Computed values

r²SCAN+rVV10 run on P6422 TaSi2(0001) on Fm-3m Cu(100), fit 4 finished: work of separation per unit area = 3.40 J m-2, minimum atom–atom distance between film and substrate = 2.29 Å, ΔΦ (TaSi2 relative to Cu) = -0.397 eV
r²SCAN+rVV10 run on Mg (0001) [P6_3/mmc]/LaYO3 (100) [Pnma] junction finished: minimum atom–atom distance between film and substrate = 2.01 Å, interface dipole (ID) = 1.81 eV
r²SCAN+rVV10 with HSE06 band edges run on HfN (100) [Fm-3m]/AlAs (110) [F-43m] interface (remark: this method failed a lab check: a barrier's change between two metals on one substrate) finished: Ec − EF at the interface = 1.22 eV, EF − Ev at the interface = 0.765 eV
r²SCAN+rVV10 run on TaAs (103) [I4_1md]/NbP (103) [I4_1md] junction finished: work of separation per unit area = 2.33 J m-2, minimum atom–atom distance between film and substrate = 2.57 Å, ΔΦ (TaAs relative to NbP) = -0.175 eV
r²SCAN+rVV10 run on Co (111) [Fm-3m]/CdTe (110) [F-43m] junction finished: minimum atom–atom distance between film and substrate = 2.55 Å, interface dipole (ID) = 0.857 eV
r²SCAN+rVV10 with HSE06 band edges run on DyCl3 (001) [Cmcm] on Li2S (111) [Fm-3m] (remark: 4f levels left out) finished: VBM of DyCl3 relative to Li2S = -3.53 eV, CBM of DyCl3 relative to Li2S = -3.07 eV
r²SCAN+rVV10 run on NdCd (110) [Pm-3m]/CoSi (110) [P2_13] junction finished: work of separation per unit area = 2.67 J m-2, minimum atom–atom distance between film and substrate = 2.63 Å, ΔΦ (NdCd relative to CoSi) = -1.52 eV
r²SCAN+rVV10 run on TmTl (100) [Pm-3m]/MgS (100) [Fm-3m] junction (remark: this method failed a lab check: work of separation) finished: work of separation per unit area = 1.59 J m-2